Computed values

| Formula | Symmetry | Case | Theory | Remark | Result |
|---|---|---|---|---|---|
| entrance-channel complex of the gas-phase IrHF5 + AlH3 → IrH2F4 + AlH2F exchange reaction | - | 2S + 1 = 4 | ωB97M-V//ωB97X-D3(BJ) | not checked against measurements; strong spin-orbit coupling is left out | enthalpy at 298 K relative to the separated reactants -305.2 kJ/mol |
| zeta-niobium pentoxide | - | boron-on-oxygen substitution, at the 8f Wyckoff position with 2 Nb nearest neighbors averaging 1.94 Å, under the most favorable growth conditions for the defect, Δμ_B = -1.87 eV and Δμ_O = -3.19 eV with respect to the pure elements | r2SCAN with HSE06 band edges | a lower state may be missing; not checked against measurements | formation energy with Fermi level at valence band top (charge +4) -10.70 eV |
| monoclinic zirconia | P2_1/c, monoclinic | nitrogen-on-oxygen substitution next to a titanium-on-zirconium substitution, charge +3, on the O site with 3 Zr at 2.05 to 2.16 Å, atom: Ti with 6 O at 1.91 to 2.54 Å and 1 N at 1.99 Å, part of the defect | DFT (r2SCAN) | - | Bader charge of Ti (ground state) 2.21 e |
| AlOs | Pm-3m, cubic | manganese-on-aluminum substitution | PBEsol on r2SCAN geometries | not checked against measurements | solution energy (against bulk Mn and bulk Al) 0.64 eV |
| amorphous Si3N4 with 4.3 NH2 and 4.3 NH per nm² | - | Si atom (in a molecule with no bond to the surface; bonded to N and 3 C; one of 2 alike) of intact adsorbed SiMe3(NHSiMe3), coverage 0.86 per nm² | PBEsol ΔSCF on r2SCAN+rVV10 geometries | not checked against measurements; one small patch, and a learned potential made the glass; the surface is metastable, as it has a lower form | core-level Si 2p3/2 binding-energy shift (relative to Si bonded to N and 3 C in gaseous SiMe3(NHSiMe3)) -1.52 eV |
| amorphous oxide with a metal composition of In:Ga:Zn = 3:1:2 | - | O atom (bonded to 3 In and 1 Ga; 3.22 Å from the defect) at an O vacancy holding two H (charge +2; as one H on metal and a hydroxyl; the missing O was bonded to 1 In and 2 Zn; nearest metals Zn at 1.9 Å, Zn at 2.0 Å, In at 2.1 Å, In at 3.3 Å and Ga at 3.4 Å) | DFT (r2SCAN) | not checked against measurements; a learned potential made the glass; without the cell's charged background, about 0.2 eV higher per unit of positive charge; with the core hole its sign may differ | initial-state O 1s binding-energy shift (relative to its element's mean in the defect-free film) 0.99 eV; initial-state O 1s binding-energy shift (relative to the same atom without the defect) 0.18 eV |
| bare hexagonal La2O3(0001) | - | ordered monolayer of the sulfonic acid C12H26O3S (R-SO3H → RSO3* + H*, R = dodecyl, H* on a surface anion), 3.74 molecules per nm², 2 per cell | rev-vdW-DF2 | not checked against measurements; includes a rearrangement of the surface | reaction energy per molecule (from the uncoated surface and the gas, negative if favourable) -3.71 eV; reaction energy per area (from the uncoated surface and the gas, negative if favourable) -13.9 eV/nm² |
| wurtzite AlN | P63mc | B on Al's site next to a vacancy of N, charge +3, Cs symmetry, local vibrational mode: the 2nd highest of 2 | DFT (r2SCAN) | may lie within the host's longitudinal optical band | share of the mode's kinetic energy (on the defect's B) 0.54; share of the mode's kinetic energy (on an N 1.54 Å from the defect's B) 0.10; share of the mode's kinetic energy (on an N 1.52 Å from the defect's B, the higher in share of 2 such) 0.09; share of the mode's kinetic energy (on an N 1.52 Å from the defect's B, the lower in share of 2 such) 0.06; angle of the motion from the c axis (for the defect's B) 22 degrees |
| wurtzite GaN | P63mc | Mn on Ga's site next to a vacancy of N, net spin 4 μB at charge +3 and 3 μB at charge +2 | DD-r2SCAN | a lower electronic state was found; such barriers missed their lab check, and real ones can be far lower | Marcus capture barrier (electron capture at charge +3) 1.60 eV; classical capture barrier from the configuration-coordinate curves (hole capture at charge +2) 0.01 eV; Marcus capture barrier (hole capture at charge +2) 0.01 eV |
| a-InGaO (In:Ga = 1:2) | - | O atom (bonded to 1 In and 3 Ga; 3.88 Å from the defect) at an O vacancy (charge +2; the missing O was bonded to 2 In and 2 Ga; nearest metals In at 2.0 Å, Ga at 2.3 Å, Ga at 2.4 Å, In at 2.5 Å and In at 3.5 Å) | HSE06 on r2SCAN geometries | such values missed their lab check; a learned potential made the glass | quadrupole coupling C_Q of ¹⁷O 2.95 MHz |
| T-phase (P4mm) PbTiO3 (001) layer between two grounded Fe (001) contacts | - | 17 cation planes terminated by PbO, bcc Fe strained to the film's in-plane lattice, abrupt single-domain, planes counted from the interface the polarization points away from | r2SCAN+rVV10 | not checked against measurements | density of states at the Fermi level in cation plane 1 0.024 per eV per cation; density of states at the Fermi level in cation plane 2 0.011 per eV per cation; density of states at the Fermi level in cation plane 3 0.00049 per eV per cation; density of states at the Fermi level in cation plane 4 0.00033 per eV per cation; density of states at the Fermi level in cation plane 5 1.4e-05 per eV per cation; density of states at the Fermi level in cation plane 6 1.6e-05 per eV per cation |
| otherwise H-covered Si(001)-2×1 | - | band of the rock of SiH2 bonded to C and Ge (mixed with the rock of CH3 bonded to Si; one mode per cell) at the reacting site after the step SiH3CH3(g) → SiH2CH3* + H* (at the two atoms of one dimer (bare Ge and bare Ge)), 2.4 nm² cell | rev-vdW-DF2 | not checked against measurements; the product may have lower forms | infrared intensity (per cell, field normal to the surface) 1.6 km/mol |
| Al3Zr4 | P6/mmm, hexagonal | C at a vacancy of Al near Al on Zr's site, on one Zr 2d site | LAK + defect scattering theory | not checked against measurements; another form may be the real one | residual resistivity in the dilute limit (averaged over directions) 41.6 μΩ cm per at.% |
| clean Ru(0001) + 1.3 Br/nm² | - | recoil ejection of Br from the surface, T = 0 K, cell area A = 0.76 nm², outward recoil ⊥ surface, outermost Br bound to 3 substrate Ru atoms | RPBE on r2SCAN geometries | the same calculation in r2SCAN missed its lab check on differences between elements' cohesive energies | frozen-atom removal energy (to take neutral Br far away with every atom frozen) 3.12 eV |
| a-InZnO (In:Zn = 2:1) | - | O atom (bonded to 4 In at 2.10 to 2.61 Å), defect-free, melt-quenched sample 8 | DFT (r2SCAN) | such values missed their lab check; a learned potential made the glass | quadrupole coupling C_Q of ¹⁷O -1.85 MHz; field-gradient asymmetry η 0.52 |
| acidic H3O⁺-promoted hydrolysis of GeH2(OH)-GeH3 in water breaking the Ge-Ge bond (cluster model of Ge) | - | 1 M etchant, +3 explicit H2O, direct reaction, no adduct formed | ωB97M-V/C-PCM//B3LYP-D4 | this method missed its lab check; probably too high, as the hydronium must stay beside the bond; ωB97M-V's barriers for Ge and SiGe are far above those from measured etch rates | Gibbs energy barrier at 25 °C (largest rise from the reactants or any minimum reached first) 199.1 kJ/mol; log10 of the Eyring rate per bond in s⁻¹ (25 °C, 1 mol/L of etchant) -22.1 |
| model 4 of the polar SiO2/4H-SiC interfaces | - | C atom (bonded to 3 Si at 1.88 to 1.90 Å and 1 P at 1.89 Å; bonded to the added P; 1.3 Å into the 4H-SiC from the interface at the Si face (0001) of 4H-SiC) at a C dangling bond (backed by three C, a C on a Si site of the top layer) with P in place of the C (charge 0; 0.6 Å into the 4H-SiC from the interface at the Si face (0001) of 4H-SiC) in a stack | r2SCAN ΔSCF on HSE06 geometries | atoms' shifts narrowly missed their lab check; one small model of the interface | core-level C 1s binding-energy shift (relative to the mean line inside the 4H-SiC without the defect) 0.34 eV |
| Ti (titanium) | P6_3/mmc, hexagonal | triangular cluster of 15 Ti adatoms on the (0001) surface, enclosed by triangular-microfacet (B) steps, one atom high on bulk lattice sites, without reconstruction, 6×6 slab supercell | DFT (PBEsol) | - | work function 3.69 eV |
| Si0.5Ge0.5(100)-(2×1):H with one H per dimer atom | - | C atom (in C2H6Ga; bonded to 3 H and Ga; one of 2 alike) of the adsorbed product of the step Si-H* + GaMe3 → Si-GaMe2* + CH4, areal coverage of 0.82 per square nanometer | r2SCAN+rVV10 | one random arrangement of the alloy; the product may have lower forms | bond length C-H 1.09 Å; bond length C-Ga 1.96 Å; height above the adsorbate-free surface's top heavy atom 3.4 Å |
| a-GaZnO (Ga:Zn = 2:1) | - | O atom (bonded to 2 Ga and 1 Zn; to 2 Ga without the defect; 3.38 Å from the defect) at an O vacancy (charge +2; the missing O was bonded to 2 Ga and 1 Zn; nearest metals Ga at 2.0 Å, Ga at 2.4 Å, Zn at 2.9 Å, Ga at 3.0 Å and Zn at 3.7 Å) | HSE06 on r2SCAN geometries | such values missed their lab check; a learned potential made the glass; includes a lasting rearrangement of the glass | quadrupole coupling C_Q of ¹⁷O 4.12 MHz |
| RuSi (ruthenium monosilicide) | Pm-3m, cubic | vacancy-assisted cobalt migration, on the Ru sublattice, in a pair with one Ru vacancy | DFT (r2SCAN) | not checked against measurements | solute-vacancy binding energy (positive if they attract) 0.18 eV |
| Mo(110) (clean surface) | - | ordered monolayer of the phosphonic acid C11H25O3P (R-PO(OH)2 → RPO3H* + ½ H2, R = undecyl) | BEEF-vdW on rev-vdW-DF2 geometries | not checked against measurements; a small difference, which magnifies errors | reaction energy per added molecule (on going from 3.58 to 4.09 per nm², negative if favourable) -3.5 eV |
| bilayer of GaSe-type Ga2SSe (S-Ga-Ga-Se from the bottom) on GaSe in AbbA CbbC stacking | - | stacking written from the bottom layer up, anion sites capitalized, lattice mismatch fully accommodated by strain | DFT (LDA) | not checked against measurements | valence band maximum relative to the vacuum above -5.544 eV; conduction band minimum relative to the vacuum above -3.975 eV |
| amorphous InGaZnO4 slab bearing 6.9 OH per square nanometer of surface | - | gain peak (mostly the O-H stretch of hydrogen-bonded OH bonded to Ga and In; the lower in wavenumber of 2 such) in the infrared difference spectrum (after less before, reacting groups only, field normal to the surface, 20 cm-1 line width) of the step O-H* + MoO2Cl2 → O-MoO2Cl* + HCl, computational cell 1.2 nm² in area | r2SCAN+rVV10 | not checked against measurements; one small patch, and a learned potential made the glass; the product may have lower forms | infrared intensity gained (per cell, as that of one line of the same height) 17 km/mol |
| Ti2CN | I4_1/amd, tetragonal | V_Ti–B complex, B next to 1 N and 2 C, including the vacancy's formation, B taken from α-rhombohedral B, removed Ti referred to the pure element | r2SCAN+rVV10 on rescaled r2SCAN geometries | not checked against measurements | solution energy (without zero-point energy) 5.12 eV |
| OH-terminated α-cristobalite SiO2(101) with 4.9 single Si-OH groups per nm² | - | band of the O-H stretch of weakly hydrogen-bonded OH bonded to Si (the lower in wavenumber of 2 such; one mode per cell) at the reacting site after the step O-Ru(C5H5)* + H2O + H2O → O-Ru(OH)* + CpH + H2O (earlier: RuCp2 binds at O-H and loses Cp as CpH), computational cell 1.6 nm² in area | DFT (PBEsol) | the product may have lower forms | mean length of the stretching bonds 0.983 Å |
| V_O + H + F complex near the a-SiO2/a-InGaZnO4 interface | - | 0.3 Å into the a-SiO2 from interface 1 | DFT (r2SCAN) | one site in one model; this method missed its lab check | O-H bond length (charge state +2) 0.974 Å; harmonic O-H stretch wavenumber (charge state +2) 3575 cm-1; anharmonic O-H stretch wavenumber (charge state +2) 3349 cm-1; harmonic O-D stretch wavenumber (charge state +2) 2603 cm-1; anharmonic O-D stretch wavenumber (charge state +2) 2483 cm-1 |
| aqueous cleavage of the Si-O bond of Si(OSiH3)2(CH3)-OSiH3 (a cluster model of a low-k organosilicate) by water (helped by F⁻) | - | associative attack at 1 molar etchant, with 3 more water molecules included explicitly | PBE0-D3(BJ)/SMD//B3LYP-D4 | this method missed its lab check | Gibbs energy of the first intermediate relative to the separated reactants (adduct, 25 °C) 68.1 kJ/mol; Gibbs energy of the second transition state relative to the separated reactants (2 H transfers, 25 °C) 90.3 kJ/mol; Gibbs energy of the second intermediate relative to the separated reactants (adduct, 25 °C) 82.1 kJ/mol; Gibbs energy of the third transition state relative to the separated reactants (Si-O breaks and H transfer, 25 °C) 83.8 kJ/mol |
| Al7BN8 | Cm, monoclinic | bismuth-on-aluminum substitution, ordered compound, not a random alloy, Wyckoff site 4b, 4 × N at d_avg = 1.88 Å | G0W0@r2SCAN + r2SCAN relaxation energies | spin-orbit coupling matters here, and is left out; the carriers may be the host's own; a charge may not be stable; the host's gap may be too narrow; not converged with the cell's size; not checked against measurements | transition level above valence band (-1/-2) 4.96 eV |
| reaction of H3O⁺(aq) with the AlAs model cluster Al(OH)2(H2O)-AsH2 that hydrolyzes the Al–As bond | - | 3 extra explicit H2O, [etchant] = 1 M, hydrolysis pathway | ωB97M-V/SMD//B3LYP-D4 | this method missed its lab check; the metal has fewer neighbors than in many solids, so may react far more easily than its film; the metal may hold too few waters; ωB97M-V's barriers on metals are below measured ones | gas-phase electronic part of the Gibbs energy barrier at 25 °C 102.9 kJ/mol; continuum solvation part of the Gibbs energy barrier at 25 °C -70.0 kJ/mol; zero-point part of the Gibbs energy barrier at 25 °C 3.9 kJ/mol; thermal enthalpy part of the Gibbs energy barrier at 25 °C -3.4 kJ/mol; entropic (-TΔS) part of the Gibbs energy barrier at 25 °C 9.1 kJ/mol |
| an N vacancy near the interface of HfO2 on GaN(0001) | - | 6.2 Å into the GaN from interface 2, the N face, (000-1), of GaN against HfO2, at a site bonded to 4 Ga | TASK | one site in one model; one charge is only metastable; the same calculation in HSE06 missed its lab check | transition level above valence band of GaN (+2/+1) -0.06 eV |
| vitreous ZnSnO3 | - | reaction Sn-O + H2 → Sn-H + H-O of one molecule with one Sn-O bond, one typical bond, r(Sn–O) = 2.09 Å, CN(attacked Sn) = 6 O, CN(leaving O) = 2 Sn + 1 Zn, θ at O = 98°, 108° relative to the bond | r2SCAN+rVV10 | this method missed its lab check on reaction energies; a learned potential made the glass; other bonds change too; the search is unsure in glasses with a metal; reducing the cations instead may be far more favourable | free energy of reaction (each gas at 1 bar, 25 °C) 2.23 eV; free energy of reaction (each gas at 1 bar, 400 °C) 2.72 eV; free energy of reaction (each gas at 1 bar, 900 °C) 3.39 eV |